Relaxed structures from a DFT study of an Al vacancy near the interface of pseudomorphic Al0.5Ga0.5N on GaN(0001)

They can include metastable forms and reference structures, such as a clean host or a free molecule. Learned potentials proposed many of the starting structures, and made any amorphous part.

A periodic cell (Al39Ga120N160, charge +4, net moment 1 μB), relaxed in r2SCAN:
319
Lattice="12.7344 0 0 0 11.0283 0 0 0 25.6158" pbc="T T T"
N 0.004 1.84 0.733
N 3.187 1.839 0.689
N 6.373 1.842 0.733
N 9.551 1.839 0.688
N 1.595 4.594 0.688
N 4.782 4.597 0.734
N 7.96 4.595 0.69
N 11.146 4.596 0.732
N 0.001 7.352 0.688
N 3.19 7.354 0.733
N 6.369 7.351 0.688
N 9.554 7.354 0.733
N 1.597 10.112 0.734
N 4.778 10.112 0.688
N 7.964 10.114 0.733
N 11.144 10.11 0.689
Ga 4.776 0.918 1.343
Ga 11.142 0.918 1.342
Ga 3.184 3.675 1.344
Ga 9.55 3.674 1.344
Ga 1.591 6.431 1.341
Ga 7.959 6.43 1.344
Ga -0.001 9.188 1.342
Ga 6.367 9.189 1.34
Ga 1.602 0.924 1.353
Ga 7.97 0.925 1.356
Ga 0.011 3.68 1.353
Ga 6.378 3.68 1.358
Ga 4.786 6.437 1.355
Ga 11.153 6.437 1.353
Ga 3.195 9.195 1.352
Ga 9.562 9.195 1.353
N 1.587 0.925 3.308
N 4.77 0.924 3.305
N 7.955 0.925 3.312
N 11.135 0.923 3.301
N 3.177 3.68 3.305
N 6.364 3.681 3.315
N 9.543 3.679 3.305
N 12.73 3.681 3.308
N 1.583 6.436 3.3
N 4.772 6.437 3.311
N 7.953 6.434 3.304
N 11.139 6.437 3.307
N 3.18 9.196 3.306
N 6.361 9.194 3.299
N 9.548 9.196 3.307
N 12.727 9.193 3.301
Ga 3.175 1.843 3.938
Ga 6.359 1.842 3.941
Ga 9.545 1.843 3.94
Ga 12.723 1.843 3.938
Ga 1.581 4.601 3.939
Ga 4.766 4.598 3.939
Ga 7.952 4.6 3.944
Ga 11.133 4.599 3.936
Ga 3.171 7.357 3.932
Ga 6.36 7.358 3.935
Ga 9.544 7.356 3.934
Ga 12.725 7.357 3.939
Ga 1.581 10.113 3.934
Ga 4.768 10.113 3.936
Ga 7.951 10.113 3.934
Ga 11.136 10.115 3.939
N 3.17 1.843 5.896
N 6.358 1.845 5.91
N 9.542 1.844 5.899
N 12.72 1.846 5.897
N 1.575 4.601 5.897
N 4.763 4.599 5.906
N 7.947 4.6 5.908
N 11.129 4.6 5.894
N 3.168 7.359 5.89
N 6.356 7.361 5.891
N 9.543 7.358 5.891
N 12.72 7.357 5.895
N 1.578 10.115 5.891
N 4.763 10.114 5.892
N 7.95 10.115 5.892
N 11.133 10.118 5.896
Ga 1.576 0.923 6.521
Ga 4.759 0.921 6.514
Ga 7.957 0.92 6.521
Ga 11.133 0.925 6.529
Ga 3.163 3.68 6.515
Ga 6.357 3.683 6.527
Ga 9.546 3.68 6.521
Ga 12.717 3.683 6.53
Ga 1.578 6.44 6.522
Ga 4.762 6.448 6.511
Ga 7.951 6.448 6.514
Ga 11.133 6.435 6.528
Ga 3.17 9.197 6.518
Ga 6.358 9.199 6.518
Ga 9.544 9.196 6.521
Ga 12.723 9.195 6.523
N 1.571 0.927 8.483
N 4.752 0.921 8.482
N 7.955 0.921 8.495
N 11.123 0.93 8.493
N 3.15 3.681 8.483
N 6.349 3.686 8.534
N 9.537 3.681 8.489
N 12.704 3.684 8.498
N 1.571 6.44 8.482
N 11.125 6.43 8.492
N 4.753 6.452 8.476
N 7.945 6.455 8.473
N 3.163 9.199 8.48
N 6.353 9.202 8.476
N 9.539 9.198 8.48
N 12.716 9.195 8.481
Ga 3.158 1.841 9.1
Ga 6.351 1.808 9.061
Ga 12.716 1.844 9.114
Ga 9.541 1.851 9.123
Ga 1.557 4.607 9.107
Ga 4.718 4.624 9.054
Ga 7.976 4.635 9.068
Ga 11.117 4.601 9.134
Ga 3.153 7.365 9.101
Ga 6.352 7.368 9.1
Ga 9.541 7.365 9.113
Ga 12.713 7.36 9.11
Ga 1.569 10.116 9.105
Ga 4.757 10.106 9.1
Ga 7.948 10.102 9.108
Ga 11.129 10.117 9.108
N 6.341 7.367 11.048
N 3.165 1.847 11.069
N 6.351 1.83 11.094
N 12.714 1.847 11.079
N 9.53 1.866 11.11
N 1.554 4.603 11.075
N 4.726 4.612 11.083
N 7.941 4.636 11.079
N 11.077 4.586 11.128
N 3.153 7.358 11.068
N 9.538 7.359 11.061
N 12.711 7.355 11.072
N 1.568 10.117 11.069
N 4.758 10.118 11.064
N 7.942 10.107 11.075
N 11.13 10.124 11.067
Ga 6.347 3.697 11.286
Ga 1.567 0.921 11.693
Ga 4.737 0.914 11.679
Ga 7.962 0.903 11.68
Ga 11.134 0.922 11.703
Ga 3.131 3.674 11.677
Ga 9.47 3.694 11.742
Ga 12.694 3.679 11.701
Ga 1.562 6.442 11.701
Ga 11.116 6.446 11.703
Ga 4.758 6.473 11.665
Ga 3.158 9.2 11.676
Ga 6.346 9.193 11.702
Ga 9.549 9.19 11.694
Ga 12.715 9.194 11.7
Ga 7.937 6.485 11.763
N 8.004 0.903 13.648
N 4.788 6.486 13.632
N 7.917 6.611 13.633
N 3.185 9.222 13.637
N 9.614 9.234 13.65
N 4.722 0.91 13.663
N 11.121 0.909 13.677
N 1.617 0.951 13.653
N 3.116 3.661 13.662
N 12.706 3.695 13.665
N 1.545 6.416 13.678
N 11.161 6.452 13.665
N 6.297 9.208 13.678
N 12.705 9.174 13.672
N 9.386 3.656 13.86
Ga 9.522 7.35 14.237
Al 6.388 7.367 14.233
Al 9.568 1.722 14.312
Ga -0.001 1.842 14.286
Al 3.161 1.84 14.271
Al 1.52 4.607 14.258
Ga 11.147 4.649 14.334
Ga 4.459 4.795 14.342
Ga 3.131 7.4 14.27
Al 12.722 7.364 14.263
Ga 7.976 10.021 14.263
Ga 1.572 10.122 14.274
Al 4.733 10.079 14.255
Al 11.163 10.107 14.258
Ga 6.377 1.476 14.359
N 8.139 3.944 14.471
N 8.079 4.123 15.731
N 1.586 4.573 16.148
N 6.333 7.338 16.145
N 4.732 10.086 16.147
N 9.562 1.744 16.18
N 3.159 1.816 16.154
N 6.397 1.795 16.214
N 0.049 1.854 16.239
N 4.837 4.606 16.178
N 12.717 7.327 16.157
N 3.228 7.36 16.222
N 9.617 7.379 16.222
N 1.632 10.122 16.229
N 8 10.104 16.225
N 11.145 10.08 16.153
N 11.227 4.618 16.261
Al 6.348 3.609 16.714
Al 1.603 0.908 16.813
Ga 4.728 0.884 16.839
Al 8.004 0.878 16.836
Ga 11.195 0.874 16.837
Ga 3.163 3.644 16.829
Ga 9.705 3.58 16.816
Al 0.052 3.668 16.825
Ga 1.593 6.427 16.817
Al 11.178 6.442 16.827
Al 4.792 6.455 16.818
Ga 0.017 9.173 16.819
Al 3.183 9.184 16.813
Ga 6.344 9.224 16.816
Al 9.601 9.219 16.806
Ga 7.972 6.744 16.867
N 6.447 3.701 18.586
N 1.646 0.936 18.696
N 8.009 0.929 18.699
N 0.061 3.691 18.703
N 9.536 3.652 18.728
N 4.824 6.445 18.685
N 7.942 6.412 18.73
N 11.197 6.452 18.704
N 3.234 9.205 18.694
N 9.602 9.208 18.691
N 4.76 0.899 18.767
N 11.133 0.894 18.775
N 3.18 3.656 18.758
N 1.577 6.409 18.762
N 6.346 9.167 18.758
N 12.72 9.167 18.768
Ga 6.396 1.842 19.333
Al 9.566 1.821 19.347
Ga 4.813 4.595 19.329
Al 7.977 4.582 19.313
Ga 0.031 1.837 19.36
Al 3.19 1.83 19.354
Al 1.608 4.594 19.354
Ga 11.181 4.601 19.352
Al 0.018 7.35 19.353
Ga 3.199 7.354 19.352
Al 6.356 7.351 19.353
Ga 9.603 7.364 19.364
Ga 1.614 10.11 19.354
Al 4.779 10.1 19.355
Ga 7.982 10.102 19.358
Al 11.16 10.101 19.356
N 3.162 1.817 21.231
N 9.528 1.819 21.224
N 1.574 4.572 21.232
N 7.935 4.573 21.194
N 6.347 7.328 21.224
N 12.713 7.328 21.234
N 4.754 10.087 21.232
N 11.118 10.084 21.236
N 0.045 1.853 21.306
N 6.412 1.864 21.278
N 4.83 4.607 21.275
N 11.185 4.609 21.295
N 3.23 7.367 21.298
N 9.591 7.366 21.299
N 1.636 10.125 21.303
N 8.001 10.125 21.3
Al 1.61 0.918 21.882
Ga 4.78 0.915 21.875
Al 7.975 0.923 21.871
Ga 11.146 0.911 21.879
Al 0.02 3.675 21.878
Ga 3.192 3.669 21.875
Al 6.389 3.679 21.871
Ga 9.552 3.67 21.873
Ga 1.596 6.426 21.881
Al 4.793 6.43 21.873
Ga 7.961 6.421 21.875
Al 11.162 6.432 21.879
Ga 0.004 9.182 21.881
Al 3.2 9.191 21.88
Ga 6.369 9.184 21.881
Al 9.567 9.193 21.883
N 1.637 0.94 23.77
N 4.752 0.901 23.826
N 8 0.941 23.761
N 11.114 0.9 23.83
N 0.043 3.697 23.768
N 3.161 3.658 23.827
N 6.413 3.698 23.759
N 9.521 3.658 23.824
N 1.566 6.413 23.832
N 7.932 6.41 23.824
N 4.82 6.45 23.762
N 11.185 6.453 23.767
N 3.228 9.21 23.769
N 6.34 9.168 23.83
N 9.592 9.209 23.77
N 12.708 9.171 23.833
Ga 0.012 1.841 24.396
Al 3.189 1.837 24.404
Ga 6.38 1.842 24.396
Al 9.553 1.837 24.403
Al 1.597 4.593 24.404
Ga 4.79 4.597 24.398
Al 7.963 4.593 24.407
Ga 11.154 4.597 24.396
Al 6.371 7.348 24.404
Al 0.004 7.351 24.405
Ga 3.197 7.354 24.396
Ga 9.562 7.353 24.397
Ga 1.604 10.112 24.398
Al 4.779 10.108 24.404
Ga 7.97 10.113 24.396
Al 11.146 10.108 24.405

A periodic cell (Al39Ga120N160, charge +3), relaxed in r2SCAN:
319
Lattice="12.7344 0 0 0 11.0283 0 0 0 25.6158" pbc="T T T"
N 0.003 1.846 0.735
N 3.185 1.845 0.691
N 6.37 1.848 0.738
N 9.549 1.845 0.69
N 1.593 4.601 0.691
N 4.78 4.603 0.737
N 7.958 4.601 0.692
N 11.144 4.603 0.735
N -0.001 7.358 0.69
N 3.188 7.36 0.736
N 6.367 7.358 0.69
N 9.552 7.36 0.735
N 1.595 10.117 0.737
N 4.776 10.117 0.691
N 7.961 10.119 0.735
N 11.141 10.115 0.689
Ga 4.772 0.923 1.347
Ga 11.138 0.922 1.344
Ga 3.18 3.68 1.347
Ga 9.546 3.68 1.347
Ga 1.587 6.437 1.345
Ga 7.954 6.437 1.348
Ga 6.363 9.194 1.345
Ga 12.729 9.194 1.345
Ga 1.599 0.929 1.356
Ga 7.965 0.929 1.36
Ga 0.007 3.686 1.356
Ga 6.374 3.687 1.362
Ga 4.782 6.443 1.36
Ga 11.149 6.443 1.356
Ga 3.19 9.2 1.357
Ga 9.557 9.2 1.357
N 1.593 0.921 3.311
N 4.775 0.919 3.309
N 7.959 0.92 3.317
N 11.14 0.918 3.303
N 0.001 3.678 3.31
N 3.183 3.677 3.309
N 6.369 3.678 3.32
N 9.548 3.677 3.308
N 1.589 6.434 3.304
N 4.777 6.434 3.317
N 7.957 6.432 3.309
N 11.143 6.436 3.31
N 3.185 9.192 3.313
N 6.365 9.189 3.305
N 9.552 9.191 3.311
N 12.731 9.19 3.304
Ga 3.182 1.838 3.933
Ga 6.366 1.838 3.936
Ga 9.553 1.837 3.932
Ga 12.733 1.838 3.928
Ga 1.591 4.597 3.933
Ga 4.774 4.596 3.937
Ga 7.96 4.596 3.939
Ga 11.143 4.597 3.93
Ga -0.001 7.354 3.935
Ga 3.18 7.353 3.931
Ga 6.368 7.354 3.935
Ga 9.551 7.352 3.931
Ga 1.589 10.109 3.93
Ga 4.776 10.108 3.935
Ga 7.959 10.106 3.932
Ga 11.142 10.109 3.935
N 3.18 1.832 5.898
N 6.366 1.833 5.911
N 9.552 1.83 5.895
N 12.731 1.832 5.891
N 1.589 4.591 5.896
N 4.776 4.591 5.913
N 7.957 4.59 5.912
N 11.143 4.593 5.893
N 3.18 7.347 5.898
N 6.366 7.348 5.902
N 9.549 7.346 5.896
N 12.73 7.347 5.898
N 1.587 10.104 5.894
N 4.775 10.101 5.9
N 7.958 10.098 5.9
N 11.139 10.101 5.898
Ga 1.584 0.912 6.513
Ga 4.767 0.908 6.507
Ga 7.965 0.906 6.506
Ga 11.145 0.909 6.514
Ga 3.174 3.669 6.507
Ga 6.367 3.671 6.519
Ga 9.559 3.666 6.507
Ga 12.731 3.669 6.513
Ga 1.585 6.428 6.515
Ga 4.772 6.437 6.512
Ga 7.96 6.434 6.513
Ga 11.139 6.428 6.521
Ga 3.176 9.186 6.514
Ga 6.366 9.183 6.52
Ga 9.552 9.179 6.522
Ga 12.731 9.184 6.517
N 1.585 0.91 8.483
N 4.763 0.9 8.483
N 7.965 0.895 8.48
N 11.143 0.902 8.478
N 3.171 3.664 8.483
N 6.367 3.665 8.538
N 9.562 3.658 8.473
N 12.731 3.662 8.479
N 1.583 6.424 8.482
N 4.771 6.437 8.495
N 7.956 6.428 8.489
N 11.131 6.425 8.493
N 3.174 9.182 8.485
N 6.364 9.173 8.496
N 9.549 9.167 8.498
N 12.729 9.179 8.483
Ga 6.366 1.783 9.046
Ga 3.171 1.825 9.092
Ga 9.561 1.822 9.097
Ga 12.726 1.826 9.103
Ga 1.575 4.589 9.096
Ga 4.739 4.604 9.052
Ga 8.005 4.597 9.06
Ga 11.148 4.584 9.107
Ga 3.163 7.349 9.098
Ga 6.372 7.34 9.114
Ga 9.546 7.335 9.126
Ga 12.725 7.345 9.103
Ga 1.579 10.101 9.101
Ga 4.767 10.087 9.095
Ga 7.962 10.085 9.103
Ga 11.142 10.096 9.105
N 9.553 1.813 11.049
N 3.181 1.829 11.068
N 6.364 1.797 11.083
N 12.724 1.823 11.072
N 1.59 4.587 11.064
N 4.76 4.593 11.092
N 7.987 4.567 11.076
N 11.141 4.584 11.06
N 3.169 7.343 11.072
N 6.378 7.324 11.11
N 9.511 7.305 11.127
N 12.722 7.341 11.071
N 1.578 10.1 11.071
N 4.773 10.092 11.07
N 7.954 10.084 11.079
N 11.132 10.083 11.073
Ga 6.376 3.658 11.272
Ga 1.576 0.908 11.688
Ga 4.751 0.896 11.67
Ga 7.991 0.894 11.663
Ga 11.137 0.895 11.703
Ga 3.157 3.658 11.674
Ga 12.724 3.663 11.688
Ga 1.572 6.423 11.691
Ga 4.758 6.448 11.674
Ga 7.937 6.36 11.735
Ga 11.14 6.407 11.697
Ga 3.165 9.187 11.676
Ga 6.365 9.181 11.692
Ga 9.549 9.16 11.693
Ga 12.724 9.174 11.702
Ga 9.583 3.634 11.761
N 1.629 0.942 13.649
N 8.018 0.908 13.634
N 9.665 3.557 13.633
N 0.056 3.681 13.644
N 4.776 6.494 13.646
N 3.195 9.224 13.641
N 11.123 0.846 13.676
N 4.737 0.903 13.659
N 3.154 3.66 13.66
N 1.552 6.411 13.672
N 11.169 6.432 13.664
N 6.33 9.182 13.677
N 9.573 9.153 13.662
N 12.705 9.154 13.677
N 7.856 6.308 13.86
Al 9.592 1.85 14.229
Ga 11.122 4.556 14.232
Ga 6.393 1.49 14.339
Al 3.166 1.84 14.263
Ga 12.723 1.833 14.252
Al 1.546 4.603 14.252
Ga 9.607 7.326 14.329
Al 12.726 7.346 14.26
Ga 3.11 7.408 14.276
Al 6.274 7.422 14.309
Ga 1.567 10.123 14.269
Al 4.74 10.088 14.254
Ga 7.99 10.058 14.28
Al 11.151 10.082 14.254
Ga 4.479 4.791 14.357
N 7.484 5.08 14.472
N 7.609 4.942 15.734
N 3.146 1.845 16.149
N 9.527 1.821 16.144
N 1.57 4.601 16.145
N 4.731 10.136 16.143
N 0.031 1.874 16.221
N 6.408 1.897 16.179
N 11.2 4.639 16.219
N 4.76 4.655 16.214
N 12.703 7.343 16.156
N 3.2 7.401 16.226
N 6.289 7.419 16.176
N 1.615 10.145 16.225
N 11.117 10.095 16.152
N 7.989 10.159 16.23
N 9.608 7.414 16.258
Al 6.301 3.704 16.719
Al 1.588 0.932 16.803
Ga 4.725 0.937 16.827
Al 7.991 0.943 16.82
Ga 11.18 0.889 16.81
Al 0.046 3.691 16.8
Ga 3.134 3.673 16.837
Ga 1.577 6.452 16.821
Al 4.756 6.504 16.838
Al 11.165 6.458 16.825
Ga 7.949 6.619 16.817
Ga 0 9.191 16.815
Al 3.173 9.225 16.812
Al 9.572 9.239 16.824
Ga 6.34 9.264 16.834
Ga 9.828 3.535 16.868
N 6.429 3.74 18.588
N 1.632 0.962 18.687
N 7.993 0.966 18.686
N 0.043 3.717 18.685
N 9.523 3.68 18.73
N 7.926 6.439 18.727
N 4.808 6.48 18.698
N 11.184 6.475 18.701
N 3.224 9.238 18.692
N 9.585 9.238 18.701
N 4.753 0.935 18.755
N 11.114 0.921 18.756
N 3.161 3.68 18.764
N 1.564 6.435 18.765
N 6.335 9.204 18.768
N 12.706 9.192 18.763
Ga 6.384 1.879 19.333
Ga 4.792 4.628 19.337
Al 7.957 4.623 19.317
Al 6.357 7.38 19.349
Al 9.549 1.836 19.356
Ga 0.016 1.862 19.353
Al 3.177 1.856 19.354
Al 1.592 4.618 19.355
Ga 11.181 4.638 19.365
Al 0.003 7.375 19.355
Ga 3.185 7.387 19.361
Ga 9.572 7.385 19.355
Ga 1.601 10.137 19.353
Al 4.769 10.133 19.357
Ga 7.968 10.136 19.362
Al 11.146 10.125 19.354
N 3.152 1.836 21.228
N 9.518 1.839 21.224
N 1.561 4.592 21.231
N 7.927 4.592 21.194
N 12.702 7.349 21.232
N 6.338 7.351 21.222
N 4.743 10.112 21.231
N 11.11 10.107 21.231
N 0.035 1.874 21.297
N 6.403 1.886 21.276
N 4.819 4.629 21.279
N 11.176 4.629 21.298
N 3.219 7.39 21.301
N 9.582 7.387 21.294
N 1.626 10.146 21.298
N 7.992 10.151 21.3
Al 1.6 0.938 21.884
Ga 4.771 0.937 21.882
Al 7.965 0.944 21.88
Ga 11.139 0.93 21.886
Al 0.011 3.693 21.886
Ga 3.181 3.688 21.881
Al 6.379 3.701 21.877
Ga 9.541 3.69 21.881
Ga 1.585 6.446 21.888
Ga 7.952 6.444 21.88
Al 4.785 6.454 21.878
Al 11.151 6.456 21.884
Al 3.191 9.213 21.886
Ga 6.359 9.205 21.886
Al 9.558 9.213 21.884
Ga 12.729 9.203 21.886
N 4.747 0.915 23.827
N 11.109 0.913 23.83
N 1.631 0.954 23.768
N 7.995 0.956 23.763
N 0.038 3.71 23.768
N 3.155 3.671 23.826
N 6.408 3.712 23.761
N 9.516 3.671 23.825
N 1.561 6.427 23.832
N 7.926 6.423 23.824
N 4.815 6.465 23.762
N 11.179 6.467 23.767
N 3.223 9.225 23.769
N 6.335 9.182 23.83
N 9.587 9.224 23.767
N 12.702 9.184 23.831
Al 3.184 1.85 24.413
Al 9.548 1.849 24.413
Ga 0.008 1.853 24.407
Ga 6.375 1.857 24.408
Al 1.593 4.606 24.413
Ga 4.785 4.612 24.407
Al 7.958 4.606 24.415
Ga 11.15 4.611 24.406
Al -0.001 7.363 24.414
Ga 3.193 7.368 24.406
Al 6.366 7.361 24.412
Ga 9.557 7.367 24.406
Ga 1.599 10.125 24.407
Al 4.775 10.121 24.413
Ga 7.966 10.126 24.405
Al 11.141 10.119 24.413

A periodic cell (Al39Ga120N160, charge +2, net moment 1 μB), relaxed in r2SCAN:
319
Lattice="12.7344 0 0 0 11.0283 0 0 0 25.6158" pbc="T T T"
N 0.004 1.84 0.733
N 3.186 1.839 0.689
N 6.372 1.841 0.733
N 9.551 1.839 0.686
N 1.594 4.594 0.687
N 4.781 4.597 0.733
N 7.96 4.595 0.687
N 11.146 4.597 0.731
N 0.001 7.351 0.685
N 3.19 7.353 0.731
N 6.369 7.351 0.685
N 9.554 7.353 0.731
N 1.596 10.111 0.733
N 4.778 10.11 0.685
N 7.963 10.112 0.729
N 11.143 10.109 0.686
Ga 4.773 0.918 1.342
Ga 11.139 0.917 1.34
Ga 3.181 3.675 1.343
Ga 9.548 3.674 1.342
Ga 1.588 6.431 1.339
Ga 7.956 6.431 1.342
Ga 6.365 9.188 1.338
Ga 12.73 9.188 1.34
Ga 1.599 0.924 1.353
Ga 7.967 0.924 1.353
Ga 0.007 3.68 1.352
Ga 6.375 3.681 1.356
Ga 4.783 6.437 1.354
Ga 11.15 6.437 1.352
Ga 3.192 9.195 1.35
Ga 9.558 9.195 1.351
N 1.588 0.927 3.31
N 4.771 0.926 3.305
N 7.957 0.928 3.312
N 11.137 0.925 3.302
N 3.178 3.683 3.306
N 6.365 3.683 3.316
N 9.544 3.682 3.304
N 12.731 3.683 3.309
N 1.585 6.438 3.301
N 4.773 6.439 3.312
N 7.954 6.437 3.304
N 11.141 6.44 3.308
N 3.181 9.198 3.307
N 6.362 9.196 3.299
N 9.55 9.198 3.308
N 12.728 9.195 3.301
Ga 3.178 1.845 3.933
Ga 6.364 1.844 3.936
Ga 9.549 1.845 3.934
Ga 12.728 1.845 3.933
Ga 1.585 4.603 3.934
Ga 4.77 4.601 3.934
Ga 7.956 4.602 3.938
Ga 11.138 4.602 3.93
Ga 3.176 7.359 3.927
Ga 6.364 7.361 3.93
Ga 9.549 7.359 3.929
Ga 12.729 7.36 3.934
Ga 1.585 10.116 3.929
Ga 4.772 10.115 3.93
Ga 7.955 10.115 3.928
Ga 11.14 10.118 3.935
N 3.171 1.849 5.897
N 6.359 1.851 5.911
N 9.543 1.851 5.899
N 12.721 1.852 5.9
N 1.575 4.606 5.899
N 4.765 4.604 5.908
N 7.949 4.606 5.908
N 11.131 4.606 5.895
N 3.169 7.364 5.891
N 6.358 7.367 5.892
N 9.545 7.364 5.893
N 12.722 7.363 5.897
N 1.579 10.121 5.893
N 4.765 10.12 5.893
N 7.951 10.122 5.893
N 11.134 10.125 5.897
Ga 1.575 0.929 6.518
Ga 4.76 0.927 6.511
Ga 7.958 0.927 6.518
Ga 11.132 0.932 6.527
Ga 3.162 3.686 6.511
Ga 6.358 3.69 6.523
Ga 9.546 3.686 6.518
Ga 12.716 3.689 6.527
Ga 1.577 6.446 6.519
Ga 11.132 6.441 6.525
Ga 4.762 6.454 6.506
Ga 7.952 6.454 6.51
Ga 3.17 9.203 6.514
Ga 6.358 9.206 6.513
Ga 9.544 9.203 6.517
Ga 12.723 9.202 6.519
N 1.571 0.936 8.487
N 4.754 0.932 8.483
N 7.958 0.932 8.497
N 11.121 0.942 8.496
N 3.15 3.689 8.485
N 6.352 3.696 8.535
N 9.537 3.691 8.489
N 12.703 3.694 8.501
N 1.572 6.448 8.484
N 11.127 6.438 8.493
N 4.754 6.461 8.476
N 7.947 6.464 8.473
N 3.165 9.209 8.482
N 6.354 9.212 8.475
N 9.541 9.209 8.48
N 12.717 9.206 8.482
Ga 3.16 1.85 9.102
Ga 6.354 1.818 9.063
Ga 9.542 1.865 9.132
Ga 12.715 1.854 9.118
Ga 1.557 4.616 9.109
Ga 4.72 4.632 9.053
Ga 7.979 4.645 9.074
Ga 11.114 4.609 9.14
Ga 3.155 7.375 9.101
Ga 6.354 7.378 9.098
Ga 9.544 7.375 9.111
Ga 12.714 7.37 9.109
Ga 1.57 10.125 9.106
Ga 4.76 10.117 9.101
Ga 7.95 10.113 9.108
Ga 11.13 10.129 9.11
N 6.34 7.38 11.045
N 6.353 1.844 11.094
N 3.167 1.858 11.073
N 9.529 1.889 11.12
N 12.713 1.859 11.085
N 1.553 4.613 11.079
N 4.726 4.622 11.082
N 11.072 4.597 11.133
N 7.941 4.651 11.085
N 3.154 7.371 11.069
N 9.542 7.374 11.058
N 12.714 7.369 11.072
N 1.57 10.13 11.072
N 4.76 10.134 11.066
N 7.943 10.121 11.074
N 11.131 10.141 11.069
Ga 6.349 3.711 11.291
Ga 1.567 0.934 11.699
Ga 4.743 0.929 11.691
Ga 7.965 0.916 11.691
Ga 11.128 0.939 11.718
Ga 3.131 3.686 11.684
Ga 12.688 3.693 11.712
Ga 1.563 6.455 11.704
Ga 4.76 6.483 11.666
Ga 11.117 6.457 11.707
Ga 3.162 9.214 11.681
Ga 6.348 9.205 11.707
Ga 9.55 9.203 11.698
Ga 12.714 9.208 11.705
Ga 9.462 3.716 11.79
Ga 7.939 6.504 11.769
N 8.007 0.913 13.649
N 4.79 6.491 13.627
N 7.923 6.66 13.626
N 3.194 9.239 13.642
N 9.618 9.256 13.646
N 4.74 0.941 13.674
N 11.111 0.931 13.69
N 1.619 0.965 13.658
N 3.117 3.675 13.667
N 12.697 3.711 13.672
N 1.549 6.429 13.679
N 11.17 6.468 13.661
N 6.295 9.225 13.675
N 12.705 9.19 13.676
N 9.368 3.676 13.903
Al 6.388 7.382 14.239
Ga 9.534 7.372 14.243
Al 9.549 1.776 14.326
Al 3.167 1.852 14.277
Ga 12.727 1.856 14.292
Al 1.514 4.618 14.264
Ga 11.105 4.659 14.338
Ga 3.139 7.41 14.271
Al 12.722 7.374 14.265
Ga 7.976 10.04 14.266
Ga 1.575 10.133 14.278
Al 4.746 10.103 14.265
Al 11.157 10.127 14.267
Ga 6.404 1.549 14.367
Ga 4.474 4.798 14.353
N 8.074 4.004 14.523
N 8.057 4.374 15.911
N 6.345 7.315 16.136
N 3.163 1.814 16.159
N 6.409 1.809 16.229
N 9.55 1.758 16.193
N 0.047 1.85 16.243
N 1.585 4.571 16.152
N 4.844 4.597 16.188
N 12.722 7.327 16.157
N 3.231 7.36 16.221
N 9.616 7.36 16.213
N 1.635 10.123 16.232
N 4.747 10.082 16.154
N 8.001 10.103 16.224
N 11.133 10.075 16.16
N 11.215 4.61 16.267
Al 6.406 3.634 16.732
Ga 7.992 6.426 16.683
Al 1.604 0.909 16.814
Ga 4.747 0.885 16.837
Al 8.005 0.876 16.838
Ga 11.176 0.876 16.835
Ga 3.173 3.645 16.829
Ga 9.648 3.602 16.826
Al 0.038 3.668 16.823
Ga 1.595 6.427 16.816
Al 11.172 6.438 16.816
Al 4.806 6.453 16.808
Ga 0.01 9.175 16.816
Al 3.193 9.185 16.81
Ga 6.373 9.172 16.806
Al 9.578 9.177 16.8
N 6.44 3.688 18.614
N 1.647 0.93 18.697
N 8.009 0.92 18.705
N 0.062 3.685 18.704
N 4.824 6.435 18.678
N 7.946 6.367 18.666
N 11.2 6.444 18.697
N 3.235 9.199 18.692
N 9.6 9.196 18.688
N 4.761 0.89 18.768
N 11.134 0.884 18.778
N 3.179 3.649 18.76
N 9.542 3.638 18.752
N 1.579 6.405 18.762
N 6.351 9.153 18.753
N 12.721 9.161 18.766
Ga 6.396 1.835 19.336
Al 9.568 1.814 19.349
Ga 4.816 4.587 19.328
Al 7.979 4.576 19.318
Ga 11.177 4.594 19.347
Al 0.014 7.342 19.347
Ga 3.207 7.347 19.346
Al 6.389 7.323 19.308
Ga 9.569 7.334 19.317
Al 4.788 10.087 19.345
Ga 7.983 10.089 19.349
Al 11.154 10.088 19.349
Ga 0.029 1.831 19.357
Al 3.194 1.823 19.352
Al 1.608 4.587 19.35
Ga 1.615 10.103 19.35
N 3.163 1.81 21.23
N 9.529 1.809 21.228
N 1.575 4.566 21.23
N 7.936 4.564 21.202
N 6.354 7.315 21.198
N 12.714 7.323 21.23
N 4.756 10.079 21.226
N 11.119 10.076 21.231
N 0.046 1.847 21.305
N 6.413 1.854 21.283
N 4.83 4.601 21.277
N 11.187 4.603 21.295
N 3.233 7.361 21.294
N 9.588 7.356 21.275
N 1.638 10.12 21.3
N 8.002 10.117 21.296
Al 1.611 0.914 21.881
Ga 4.782 0.906 21.874
Al 7.976 0.913 21.872
Ga 11.147 0.903 21.878
Al 0.02 3.671 21.878
Ga 3.193 3.664 21.875
Al 6.389 3.672 21.872
Ga 9.554 3.663 21.872
Ga 1.598 6.421 21.878
Al 4.8 6.427 21.863
Ga 7.963 6.415 21.867
Al 11.158 6.429 21.868
Ga 0.004 9.177 21.878
Al 3.203 9.185 21.876
Ga 6.372 9.169 21.868
Al 9.566 9.179 21.87
N 1.638 0.936 23.768
N 4.752 0.896 23.825
N 8.002 0.935 23.761
N 11.116 0.895 23.829
N 0.045 3.694 23.766
N 3.162 3.654 23.826
N 6.414 3.693 23.759
N 9.523 3.653 23.823
N 1.568 6.41 23.828
N 4.823 6.448 23.754
N 7.933 6.407 23.82
N 11.185 6.451 23.759
N 3.229 9.206 23.765
N 6.341 9.162 23.821
N 9.594 9.203 23.76
N 12.709 9.167 23.829
Ga 0.013 1.838 24.4
Al 3.191 1.833 24.407
Ga 6.381 1.838 24.399
Al 9.554 1.833 24.405
Al 1.598 4.59 24.407
Ga 4.792 4.595 24.398
Al 7.964 4.59 24.407
Ga 11.155 4.596 24.397
Al 0.004 7.347 24.404
Al 6.373 7.345 24.404
Ga 3.2 7.351 24.396
Ga 9.563 7.35 24.397
Ga 1.606 10.108 24.4
Al 4.782 10.103 24.404
Ga 7.972 10.107 24.395
Al 11.146 10.103 24.405
